Al_Ti at the (113) twin boundary in C54 TiSi₂, Γ = 1/0.72 atoms/nm², orthorhombic axes labelled so that a < b < c by r²SCAN (remark: not checked against measurements; the fracture surfaces are metastable) → free-surface minus interface segregation energy per solute atom (Rice-Wang, negative = embrittling), with the most stable site on either fracture surface -0.98 eV, W_sep(segregated) − W_sep(clean), solute at the lowest-energy site on either fracture surface -0.22 J m-2, free-surface segregation energy ΔE_seg^FS in TiSi₂, relative to the solute on a substitutional bulk site, for the most stable site on either fracture surface (negative = segregation favored) -2.37 eV
interfacial Ti at coincident Mo(110)/w-AlN(000-1) (N-terminated), one solute per 0.84 nm² of interface, lattice-matched at 6:5 surface cells with a 19.5° twist, mismatch strain of 1.4% and -0.6% taken up by AlN by r²SCAN (remark: this method missed its lab check; an idealized interface, with no sites tried inside the AlN) → Rice-Wang strengthening energy per solute atom (positive = strengthening, negative = embrittling), solute remaining on the Mo surface 0.53 eV, work of separation with solute minus that without, per area (solute on the Mo side of the fracture) 0.10 J m-2
Mo at the Σ9 (114)[1-10] symmetric tilt grain boundary in bcc W, one solute atom per 0.85 nm² by PBEsol (remark: only its sign in r2SCAN was checked against measurements) → solute-induced change in the work of separation per solute atom in the Rice-Wang model, solute staying where cleavage leaves it (negative = embrittling) -0.09 eV
Al-substituting Mn at the [001] symmetric tilt Σ5 (310) grain boundary in CsCl-type RuAl, Γ = 1/0.84 atoms/nm² by RPBE (remark: not checked against measurements; the host has moments that may be an artifact) → free-surface minus interface segregation energy per solute atom (Rice-Wang, negative = embrittling), with the most stable site on either fracture surface 0.05 eV
Cl at the coincidence interface of Cu(111) with Ta-terminated trigonal Ta2N(0001), one solute atom per 0.72 nm², matched at 13:9 surface cells, rotated by 13.9°, Ta2N strained by -1.2% and -1.2% by PBEsol (remark: the same calculation in r2SCAN missed its lab check; an idealized interface, with no sites tried inside the Ta2N; the conductor would break within itself first) → Rice-Wang strengthening energy per solute atom (positive = strengthening, negative = embrittling), solute remaining on the Cu surface -3.21 eV
zirconium at the Σ5 (310)[001] symmetric tilt grain boundary in fcc copper, Γ = 1/0.81 atoms/nm² by RPBE (remark: only its sign in r2SCAN was checked against measurements) → solute-induced change in the work of separation per solute atom in the Rice-Wang model, solute staying where cleavage leaves it (negative = embrittling) 1.47 eV
hcp-Ru STGB (10-12)[1-210] with Co solute, Γ = 1/0.69 atoms/nm² by PBEsol (remark: only its sign in r2SCAN was checked against measurements) → solute-induced change in the work of separation per solute atom in the Rice-Wang model, solute staying where cleavage leaves it (negative = embrittling) 0.35 eV
Ta substituting for Ni at the Σ3 (112)[1-10] symmetric tilt grain boundary in CsCl-type NiAl, one solute atom per 0.80 nm² by PBEsol (remark: not checked against measurements) → solute-induced change in the work of separation per solute atom in the Rice-Wang model, solute staying where cleavage leaves it (negative = embrittling) 0.25 eV
zirconium at the coincidence-lattice interface of copper (111) with the nitrogen-terminated (111) face of TiN, one solute per 0.66 nm² of interface, lattice-matched at 4:3 surface cells with a 30° twist, mismatch strain of -2.4% and -2.4% taken up by TiN by r²SCAN (remark: this method missed its lab check; an idealized interface, with no sites tried inside the TiN; the two sides sheared, so it depends on the coverage) → Rice-Wang strengthening energy per solute atom (positive = strengthening, negative = embrittling), solute remaining on the Cu surface 2.29 eV, work of separation with solute minus that without, per area (solute on the Cu side of the fracture) 0.55 J m-2
H interstitial at the coincidence interface between tetragonal MoSi₂(110) and N-terminated TaN(0001) (WC structure), one solute per 0.71 nm² of interface, lattice-matched at 4:9 surface cells with a 0.1° twist, mismatch strain of 2.8% and 2.5% taken up by TaN by r²SCAN (remark: this method missed its lab check; an idealized interface, with no sites tried inside the TaN; the host has moments that may be an artifact; the fracture surfaces are metastable) → Rice-Wang change in work of separation per solute atom, solute on the MoSi₂ fracture surface (negative if embrittling) 0.08 eV, ΔW_sep (solute on the MoSi₂ fracture surface) 0.02 J m-2
Ag impurity at the bcc Mo Σ7 (321)[-111] symmetric tilt GB, Γ = 1/0.93 atoms/nm² by PBEsol (remark: only its sign in r2SCAN was checked against measurements) → free-surface minus interface segregation energy per solute atom (Rice-Wang, negative = embrittling), with the most stable site on either fracture surface -1.39 eV
interstitial O at the coincidence interface of tetragonal WSi2(110) with N-terminated TiN(111), one solute atom per 0.71 nm², matched at 4:9 surface cells, rotated by 0.2°, TiN strained by 1.2% and 0.4% by PBEsol (remark: the same calculation in r2SCAN missed its lab check; an idealized interface, with no sites tried inside the TiN) → Rice-Wang change in work of separation per solute atom, solute on the WSi₂ fracture surface (negative if embrittling) -1.65 eV
S at the Mo/TiN coincidence phase boundary, (110) plane of Mo against the N-terminated (111) plane of TiN, one solute per 0.98 nm² of interface, lattice-matched at 14:13 surface cells with a 0.8° twist, mismatch strain of 0.2% and -2.7% taken up by TiN by r²SCAN (remark: this method missed its lab check; an idealized interface, with no sites tried inside the TiN; the fracture surfaces are metastable) → Rice-Wang strengthening energy per solute atom (positive = strengthening, negative = embrittling), solute remaining on the Mo surface -4.12 eV, work of separation with solute minus that without, per area (solute on the Mo side of the fracture) -0.67 J m-2
Nb at the coincidence boundary between Mo (110) and Ru (0001), solute coverage 1 atom per 1.05 nm², 15:16 coincidence cell, 24.7° rotation, Ru strained 3% and 0.9% by r²SCAN (remark: this method missed its lab check; an idealized interface, with no sites tried inside the Ru) → Rice-Wang strengthening energy per solute atom (positive = strengthening, negative = embrittling), solute remaining on the Mo surface -0.04 eV, work of separation with solute minus that without, per area (solute on the Mo side of the fracture) -0.01 J m-2
interfacial Ni in the Cu(111)/N-TaN(0001) coincidence interface (N-terminated TaN, WC structure type), one solute per 0.66 nm² of interface, lattice-matched at 4:3 surface cells with a 30° twist, mismatch strain of -0.6% and -0.6% taken up by TaN by r²SCAN (remark: this method missed its lab check; an idealized interface, with no sites tried inside the TaN; the fracture surfaces are metastable) → Rice-Wang change in work of separation per solute atom, solute on the TaN fracture surface (negative if embrittling) 0.15 eV, ΔW_sep (solute on the TaN fracture surface) 0.04 J m-2
P substituting for Al at the coincidence interface of RhAl(110) with O-terminated α-quartz SiO2(0001), one solute atom per 1.25 nm², matched at 10:6 surface cells, rotated by 0°, SiO2 strained by 0.9% and -1.1% by r²SCAN (remark: this method missed its lab check; an idealized interface, with no sites tried inside the SiO2; the partner has distorted; the conductor would break within itself first; the fracture surfaces are metastable; the bare oxygen-rich face may have a lower form) → Rice-Wang change in work of separation per solute atom, solute on the RhAl fracture surface (negative if embrittling) -1.86 eV, ΔW_sep (solute on the RhAl fracture surface) -0.24 J m-2
interstitial C at the B20 CoSi(001)/N-terminated TiN(111) interface, one solute per 1.15 nm² of interface, lattice-matched at 6:15 surface cells with a 0° twist, mismatch strain of 1.5% and -2.4% taken up by TiN by RPBE (remark: the same calculation in r2SCAN missed its lab check; an idealized interface, with no sites tried inside the TiN; the host has moments that may be an artifact; the interface was relaxed in a higher electronic state) → Rice-Wang change in work of separation per solute atom, solute on the TiN fracture surface (negative if embrittling) -0.10 eV
Sb substituting for Si at the coincidence interface of B20 CoSi(001) with Ta-terminated WC-type TaN(0001), one solute per 1.54 nm² of interface, lattice-matched at 8:21 surface cells with a 0° twist, mismatch strain of -0.5% and -1.5% taken up by TaN by r²SCAN (remark: this method missed its lab check; an idealized interface, with no sites tried inside the TaN; the host has moments that may be an artifact; the interface was relaxed in a higher electronic state; the conductor would break within itself first) → Rice-Wang change in work of separation per solute atom, solute on the TaN fracture surface (negative if embrittling) -1.88 eV, ΔW_sep (solute on the TaN fracture surface) -0.20 J m-2
Al substituting for Si at the Σ5 (310)[001] symmetric tilt grain boundary in fluorite NiSi₂, Γ = 1/0.92 atoms/nm² by RPBE (remark: not checked against measurements; the fracture surfaces are metastable; the cut leaves faces that lie above the crystal's plain ones) → free-surface minus interface segregation energy per solute atom (Rice-Wang, negative = embrittling), with the most stable site on either fracture surface 0.19 eV
Ru substituted for Al at the (211) twin boundary of θ-phase CuAl₂, Γ = 1/0.74 atoms/nm² by PBEsol (remark: not checked against measurements) → solute-induced change in the work of separation per solute atom in the Rice-Wang model, solute staying where cleavage leaves it (negative = embrittling) 1.34 eV
B substituting for Si at the coincidence interface of tetragonal MoSi2(110) with β-Si3N4(0001), one solute per 0.53 nm² of interface, lattice-matched at 3:1 surface cells with a 29.9° twist, mismatch strain of 3.1% and 2.8% taken up by Si₃N₄ by r²SCAN (remark: this method missed its lab check; an idealized interface, with no sites tried inside the Si3N4; may not be fully relaxed; the fracture surfaces are metastable; includes a transfer of charge that parted faces wouldn't have) → Rice-Wang change in work of separation per solute atom, solute on the Si₃N₄ fracture surface (negative if embrittling) 1.34 eV, ΔW_sep (solute on the Si₃N₄ fracture surface) 0.40 J m-2
interstitial O at the coincidence interface of Pnma NiSi(010) with Ta-terminated WC-type TaN(0001), one solute per 1.42 nm² of interface, lattice-matched at 5:19 surface cells with a 7.4° twist, mismatch strain of 3.5% and -3% taken up by TaN by PBEsol (remark: the same calculation in r2SCAN missed its lab check; an idealized interface, with no sites tried inside the TaN; the conductor would break within itself first) → Rice-Wang change in work of separation per solute atom, solute on the TaN fracture surface (negative if embrittling) -2.43 eV
Cu segregated at the Σ3 (112)[1-10] symmetric tilt grain boundary in fcc Al, Γ = 1/0.78 atoms/nm² by PBEsol (remark: only its sign in r2SCAN was checked against measurements) → free-surface minus interface segregation energy per solute atom (Rice-Wang, negative = embrittling), with the most stable site on either fracture surface 0.22 eV
interstitial N at the coincidence interface of NiAl(110) with bcc Ta(110), solute coverage 1 atom per 0.70 nm², 2:3 coincidence cell, 0° rotation, Ta strained 0.1% and 0.1% by PBEsol (remark: the same calculation in r2SCAN missed its lab check; an idealized interface, with no sites tried inside the Ta; the conductor would break within itself first) → Rice-Wang strengthening energy per solute atom (positive = strengthening, negative = embrittling), solute remaining on the Ta surface -0.44 eV